Simulation summary

[DFT (r2SCAN)] amorphous In-Ga oxide (In:Ga = 1:2), O atom (bonded to 3 Ga; 1.55 Å from the defect) at an O vacancy (charge 0; the missing O was bonded to 1 In and 2 Ga; nearest metals Ga at 1.6 Å, Ga at 1.8 Å, In at 2.2 Å, Ga at 3.2 Å and Ga at 3.5 Å) (remark: such values missed their lab check; a learned potential made the glass): quadrupole coupling C_Q of ¹⁷O = 3.67 MHz, field-gradient asymmetry η = 0.73
[HSE06 on r2SCAN geometries] amorphous In-Ga oxide (In:Ga = 3:1), O atom (bonded to 4 In; 2.86 Å from the defect) at an O vacancy holding two H (charge +2; as one H on metal and a hydroxyl; the missing O was bonded to 2 In and 2 Ga; nearest metals Ga at 2.0 Å, In at 2.2 Å, Ga at 2.2 Å, In at 2.7 Å and Ga at 3.4 Å) (remark: such values missed their lab check; a learned potential made the glass): quadrupole coupling C_Q of ¹⁷O = -2.87 MHz
[LAK on r2SCAN geometries] amorphous InGaZnO4 with a low mass density of 5.53 g cm⁻³, O atom (bonded to 1 In, 1 Ga and 1 Zn; 3.29 Å from the defect) at interstitial H (charge +1; as a hydroxyl; nearest metals Zn at 2.6 Å, In at 2.7 Å, In at 2.8 Å, Ga at 3.2 Å and Ga at 3.2 Å) (remark: such values missed their lab check; a learned potential made the glass; includes a lasting rearrangement of the glass): quadrupole coupling C_Q of ¹⁷O = 3.33 MHz
[LAK on r2SCAN geometries] am-Ga2O3, O atom (bonded to 3 Ga; 2.70 Å from the defect) at interstitial H (charge -1; as a hydroxyl; nearest metals Ga at 2.4 Å, Ga at 2.7 Å, Ga at 3.6 Å, Ga at 3.7 Å and Ga at 3.7 Å) (remark: such values missed their lab check; a learned potential made the glass; metals trap two of the electrons, and in HSE06 such forms are almost never as stable as charge +1): quadrupole coupling C_Q of ¹⁷O = 3.20 MHz
[DFT (r2SCAN)] amorphous Ga-Zn oxide (Ga:Zn = 2:1), O atom (bonded to 2 Ga and 2 Zn at 1.86 to 2.33 Å), defect-free, quenched sample 1 (remark: such values missed their lab check; a learned potential made the glass): quadrupole coupling C_Q of ¹⁷O = -3.94 MHz, field-gradient asymmetry η = 0.16
[HSE06 on r2SCAN geometries] In-Ga-Zn oxide (amorphous, 3:1:2 metal atomic ratio), O atom (bonded to 2 In and 1 Ga at 1.85 to 2.45 Å), undefected host, quenched structure no. 2 (remark: such values missed their lab check; a learned potential made the glass): quadrupole coupling C_Q of ¹⁷O = -3.33 MHz
[DFT (r2SCAN)] amorphous In-Ga oxide (In:Ga = 2:1), O atom (bonded to 3 Ga at 1.90 to 1.97 Å), defect-free, quenched sample 2 (remark: such values missed their lab check; a learned potential made the glass): quadrupole coupling C_Q of ¹⁷O = 5.03 MHz, field-gradient asymmetry η = 0.30
[DFT (r2SCAN)] amorphous Ga-Zn oxide (Ga:Zn = 5:1), O atom (bonded to 2 Ga and 1 Zn; to 3 Ga without the defect; 2.91 Å from the defect) at an O vacancy holding one H (charge +1; as H on metal; the missing O was bonded to 3 Ga; nearest metals Ga at 1.8 Å, Ga at 2.0 Å, Ga at 2.0 Å, Zn at 3.2 Å and Ga at 3.4 Å) (remark: such values missed their lab check; a learned potential made the glass; includes a lasting rearrangement of the glass): quadrupole coupling C_Q of ¹⁷O = -5.87 MHz, field-gradient asymmetry η = 0.68
[DFT (r2SCAN)] In-Ga-Zn oxide (amorphous, 4:1:1 metal atomic ratio), O atom (bonded to 3 In; 3.02 Å from the defect) at an O vacancy holding one H (charge +1; as H on metal; the missing O was bonded to 3 In and 1 Zn; nearest metals Zn at 1.9 Å, In at 2.1 Å, In at 2.2 Å, In at 2.4 Å and In at 3.6 Å) (remark: such values missed their lab check; a learned potential made the glass): quadrupole coupling C_Q of ¹⁷O = 2.11 MHz, field-gradient asymmetry η = 0.88
[HSE06 on r2SCAN geometries] In-Ga-Zn oxide (amorphous, 2:2:1 metal atomic ratio), O atom (bonded to 3 In and 1 Zn; 2.48 Å from the defect) at interstitial H (charge +1; as a hydroxyl; nearest metals In at 2.5 Å, In at 2.7 Å, In at 2.7 Å, In at 2.7 Å and Zn at 2.7 Å) (remark: such values missed their lab check; a learned potential made the glass; includes a lasting rearrangement of the glass): quadrupole coupling C_Q of ¹⁷O = 1.54 MHz
[HSE06 on r2SCAN geometries] In-Ga-Zn oxide (amorphous, 2:1:2 metal atomic ratio), O atom (bonded to 3 In; to 3 In and 1 Ga without the defect; 3.45 Å from the defect) at an O vacancy (charge 0; the missing O was bonded to 3 In and 1 Ga; nearest metals Ga at 1.8 Å, In at 2.0 Å, In at 2.4 Å, In at 2.5 Å and Ga at 3.5 Å) (remark: such values missed their lab check; a learned potential made the glass): quadrupole coupling C_Q of ¹⁷O = 4.16 MHz
[DFT (r2SCAN)] In-Ga-Zn oxide (amorphous, 1:3:6 metal atomic ratio), O atom (of a hydroxyl; neighbours Zn at 2.02 Å (which has 4 O), In at 2.20 Å (6 O), In at 2.26 Å (6 O); H at 1.002 Å; 1.0 Å from the defect) at interstitial H (charge -1; as a hydroxyl; nearest metals Zn at 2.4 Å, Zn at 2.7 Å, In at 2.7 Å, In at 2.7 Å and In at 2.8 Å) (remark: such values missed their lab check; a learned potential made the glass; metals trap two of the electrons, and in HSE06 such forms are almost never as stable as charge +1; includes a lasting rearrangement of the glass; the sign means little, as η is near 1): quadrupole coupling C_Q of ¹⁷O = -4.15 MHz, field-gradient asymmetry η = 0.87
[LAK on r2SCAN geometries] In-Ga-Zn oxide (amorphous, 5:1:6 metal atomic ratio), O atom (bonded to 2 In and 2 Zn; 2.65 Å from the defect) at an O vacancy holding one H (charge -1; as H on metal; the missing O was bonded to 1 In and 3 Zn; nearest metals Zn at 1.6 Å, Zn at 1.8 Å, In at 2.0 Å, Zn at 2.2 Å and Zn at 3.1 Å) (remark: such values missed their lab check; a learned potential made the glass; it may ionize in a larger cell; metals trap two of the electrons, and in HSE06 such forms are almost never as stable as charge +1): quadrupole coupling C_Q of ¹⁷O = 1.98 MHz
[HSE06 on r2SCAN geometries] amorphous In-Ga oxide (In:Ga = 1:5), O atom (bonded to 3 Ga; 3.99 Å from the defect) at an O vacancy holding one H (charge +1; as H on metal; the missing O was bonded to 1 In and 2 Ga; nearest metals Ga at 1.8 Å, In at 2.2 Å, Ga at 2.3 Å, Ga at 3.4 Å and Ga at 3.7 Å) (remark: such values missed their lab check; a learned potential made the glass): quadrupole coupling C_Q of ¹⁷O = 5.81 MHz
[LAK on r2SCAN geometries] In-Ga-Zn oxide (amorphous, 1:3:2 metal atomic ratio), O atom (bonded to 1 In, 1 Ga and 1 Zn; 3.99 Å from the defect) at interstitial H (charge +1; as a hydroxyl; nearest metals Ga at 2.3 Å, Zn at 2.7 Å, In at 2.7 Å, Ga at 2.9 Å and In at 2.9 Å) (remark: such values missed their lab check; a learned potential made the glass): quadrupole coupling C_Q of ¹⁷O = 4.57 MHz
[DFT (r2SCAN)] In-Ga-Zn oxide (amorphous, 3:1:1 metal atomic ratio), O atom (bonded to 3 In; 3.77 Å from the defect) at interstitial H (charge +1; as a hydroxyl; nearest metals In at 2.5 Å, In at 2.8 Å, In at 2.9 Å, In at 3.1 Å and In at 3.1 Å) (remark: such values missed their lab check; a learned potential made the glass): quadrupole coupling C_Q of ¹⁷O = 3.02 MHz, field-gradient asymmetry η = 0.85
[DFT (r2SCAN)] In-Ga-Zn oxide (amorphous, 1:1:2 metal atomic ratio), O atom (bonded to 1 In, 1 Ga and 2 Zn at 1.94 to 2.18 Å), undefected host, quenched structure no. 3 (remark: such values missed their lab check; a learned potential made the glass): quadrupole coupling C_Q of ¹⁷O = 0.95 MHz, field-gradient asymmetry η = 0.62
[DFT (r2SCAN)] amorphous indium-gallium oxide (1:1 In:Ga), O atom (bonded to 2 In and 1 Ga at 1.85 to 2.15 Å) (the higher in coupling of 2 such), undefected host, quenched structure no. 4 (remark: such values missed their lab check; a learned potential made the glass): quadrupole coupling C_Q of ¹⁷O = 5.23 MHz, field-gradient asymmetry η = 0.22
[HSE06 on r2SCAN geometries] amorphous indium-zinc oxide (2:1 In:Zn), O atom (bonded to 4 In; 1.73 Å from the defect) at interstitial H (charge -1; as a hydroxyl; nearest metals In at 2.3 Å, Zn at 2.3 Å, In at 2.4 Å, In at 2.5 Å and In at 2.9 Å) (remark: such values missed their lab check; a learned potential made the glass; it may ionize in a larger cell; metals trap two of the electrons, and in HSE06 such forms are almost never as stable as charge +1; includes a lasting rearrangement of the glass): quadrupole coupling C_Q of ¹⁷O = -1.92 MHz
[DFT (r2SCAN)] In-Ga-Zn oxide (amorphous, 3:2:1 metal atomic ratio), O atom (neighbours Ga at 1.82 Å (which has 4 O), Zn at 2.05 Å (4 O), Zn at 2.12 Å (5 O), In at 2.18 Å (5 O); 2.57 Å from the defect) at an O vacancy (charge 0; the missing O was bonded to 2 In and 1 Ga; nearest metals In at 1.7 Å, In at 1.8 Å, Ga at 2.4 Å, In at 3.0 Å and Ga at 3.4 Å) (remark: such values missed their lab check; a learned potential made the glass; the sign means little, as η is near 1): quadrupole coupling C_Q of ¹⁷O = 2.40 MHz, field-gradient asymmetry η = 0.98
[HSE06 on r2SCAN geometries] In-Ga-Zn oxide (amorphous, 2:1:1 metal atomic ratio), O atom (bonded to 1 In, 1 Ga and 2 Zn; 2.93 Å from the defect) at an O vacancy holding one H (charge +1; as H on metal; the missing O was bonded to 1 Ga and 2 Zn; nearest metals Ga at 1.9 Å, Zn at 2.0 Å, Zn at 2.8 Å, Zn at 3.0 Å and Zn at 3.3 Å) (remark: such values missed their lab check; a learned potential made the glass): quadrupole coupling C_Q of ¹⁷O = 1.90 MHz
[r2SCAN with semicore states] amorphous In-Ga-Zn oxide (In:Ga:Zn = 5:1:3), O atom (bonded to 2 In and 1 Zn at 1.90 to 2.14 Å), defect-free, quenched sample 4 (remark: such values missed their lab check; a learned potential made the glass): quadrupole coupling C_Q of ¹⁷O = 4.43 MHz
[r2SCAN with semicore states] am-In2O3, O atom (bonded to 3 In at 2.02 to 2.19 Å), undefected host, quenched structure no. 3 (remark: such values missed their lab check; a learned potential made the glass): quadrupole coupling C_Q of ¹⁷O = 5.10 MHz
[r2SCAN with semicore states] In-Ga-Zn oxide (amorphous, 10:1:1 metal atomic ratio), O atom (bonded to 3 In at 2.06 to 2.11 Å), undefected host, quenched structure no. 2 (remark: such values missed their lab check; a learned potential made the glass): quadrupole coupling C_Q of ¹⁷O = 6.13 MHz
[HSE06 on r2SCAN geometries] amorphous Ga-Zn oxide (Ga:Zn = 1:5), O atom (of a hydroxyl; neighbours Zn at 2.01 Å (which has 4 O), Zn at 2.09 Å (4 O), Zn at 2.18 Å (4 O); H at 0.969 Å; 0.97 Å from the defect) at interstitial H (charge +1; as a hydroxyl; nearest metals Zn at 2.6 Å, Zn at 2.7 Å, Zn at 2.8 Å, Zn at 3.0 Å and Zn at 3.0 Å) (remark: such values missed their lab check; a learned potential made the glass; includes a lasting rearrangement of the glass): quadrupole coupling C_Q of ¹⁷O = -6.49 MHz, field-gradient asymmetry η = 0.30